First-principles data

Within r2SCAN+D3(BJ), Br2 Cl1 Nb1 O1 (C2) (-2.4% [100] uniaxial strain) is found to have a distance from Nb to its farthest first-shell neighbor of 1.778 Å and a mean ε$_{trans}$ of 0.226 %.
Within r2SCAN, Cs1 S2 Y1 (R-3m) is found to have a crystallographic density D$_x$ of 4.066 g/cm^3, a mean nearest-neighbor separation of 2.955 Å, a lattice constant a of 4.089 Å, a cell length c of 24.19 Å and a Cs-site bond length averaged over the 6 nearest neighbours of 3.489 Å.
Within HSE06, Au1 Ga1 Mg1 Y1 (F-43m) (+1% [110] uniaxial strain) (remark: without LO-TO splitting) is found to have an ω$_{max}$(Γ) of 212 cm-1.
Within PBEsol, N4 Nb1 V1 Zr2 (Pmm2) is found to have an average volume per atom of 10.7 Å3/atom.
Within r2SCAN+D4, Bi1 Sb1 Te3 (P2/m) (at p = 1 GPa) is found to have an average volume per atom of 33.1 Å3/atom.
Within SG4, Cu1 Lu1 S3 Sn1 (P2$_1$/m) is found to have a formation energy of -1.04 eV per atom.
Al3 Ba2 Cu6 Sr1 (C2/m) was studied in r2SCAN+D3(BJ)-ATM, where its ΔE$_{mix}$ vs. R-3m BaCu$_2$Al and R-3m SrCu$_2$Al equals 3.843 meV/atom.
Ag3 Co4 Ti1 (I4/mmm) was studied in r2SCAN (remark: doubtful), where its elastic constant C$_{13}$ equals 101.5 GPa, its elastic constant C$_{33}$ equals 183.2 GPa, its elastic constant C$_{44}$ equals 81.88 GPa, its maximum atom-resolved spin moment equals 1.784 Bohr magnetons, its Poisson's ratio ν$_H$ in the Hill approximation equals 0.319 and its longitudinal sound velocity v$_l$ (polycrystalline) equals 4.888 km s⁻¹.
Within r2SCAN, Hf1 Ni1 Ti2 (P4/mmm) is found to have a resistivity ρ at 300 K of 60.5 μΩ cm.
Within N12-SX, Pb1 S1 Se1 Sn1 (C2/m) is found to have a computed energy band gap of 0.40 eV.
La3 O1 Sn1 (Pm-3m) ((001)-plane biaxial strain: +1.6%) was studied in PBEsol, where its lowest optical-branch frequency at the BZ center (negative for an imaginary mode) equals 90.63 cm-1.
Within HSEsol, S8 Sn2 Ti1 W1 (C2/m) is found to have a computed energy band gap of 0.00 eV.
Within PBEsol, As1 Bi1 O4 Y4 (Cmmm) is found to have a density of states N(E) averaged over approximately E$_F$ ± 0.4 eV of 0.142 states/eV per atom, a Voigt–Reuss–Hill shear modulus of 36.54 GPa, a VRH Young's modulus of 95.00 GPa, a highest phonon frequency at q = 0 for the cell used in the calculation of 616.6 cm-1, a Poisson's ratio ν$_H$ in the Hill approximation of 0.300 and a longitudinal sound velocity v$_l$ (polycrystalline) of 4.523 km s⁻¹.
Ti2Fe (Cmcm) was studied in OFR2, where its density of states N(E) averaged over approximately E$_F$ ± 0.2 eV equals 0.728 states/eV per atom.
Within PBEsol, Mg2 Sc1 Y3 (P4/mmm) is found to have an average volume per atom of 26.9 Å3/atom.
Within DD-PBE0, Ge1 S8 Sn3 (P1) is found to have a computed energy band gap of 3.21 eV.
In2 Se4 Sr1 (I422) was studied in rMS-RPBEl, where its average volume per atom equals 31.2 Å3/atom.
Cr1 Ir3 Ni3 V1 (P-6m2) was studied in MACE-MPA-0 (machine-learned potential), where its Voigt–Reuss–Hill shear modulus equals 123.4 GPa, its VRH Young's modulus equals 322.0 GPa, its elastic constant C$_{11}$ equals 475.2 GPa, its elastic constant C$_{12}$ equals 194.6 GPa, its elastic constant C$_{13}$ equals 169.4 GPa and its elastic constant C$_{33}$ equals 459.1 GPa.
Hg1 Mg1 Te4 Zn2 (R3m) was studied in r2SCAN (remark: doubtful), where its mean κ$_{lat}$ (T = 300 K) equals 2.179 W/mK and its mean κ$_{lat}$ of the monoisotopic crystal at T = 300 K equals 2.227 W/mK.
WC-type zirconium monosulfide ((10-10)-plane biaxial strain: +2%) was studied in GFN1-xTB (tight binding), where its computed energy band gap equals 0.00 eV. In the lab, unstrained ZrS (NaCl type, Fm-3m) shows a band gap of 0 eV (a metal, no gap).
Within HSE06, P1 Rb1 Se3 (Immm) is found to have a lattice constant a of 7.436 Å, a b-axis lattice constant of 9.148 Å, a cell length c of 9.840 Å, a crystallographic density D$_x$ of 3.506 g/cm^3, a mean nearest-neighbor separation of 2.482 Å and an average nearest-neighbor distance around P (CN = 4) of 2.213 Å.
Within PBEsol, Ca1 Se1 Te4 Zn4 (Imm2) is found to have an average volume per atom of 29.2 Å3/atom.
Within r2SCAN+rVV10+SOC, TaF4 (I4/mmm) (-2% biaxial strain in the (001) plane) is found to have a density of states N(E) averaged over approximately E$_F$ ± 0.2 eV of 0.436 states/eV per atom, an E$_{strain}$ of 11.94 meV/atom and a mean in-plane stress σ$_∥$ (positive = tensile) of -7.951 GPa.
Within B1WC, F8 Mg1 Sr1 Zn2 (Cmmm) ((001)-plane biaxial strain: +0.8%) is found to have a computed direct band gap of 6.787 eV.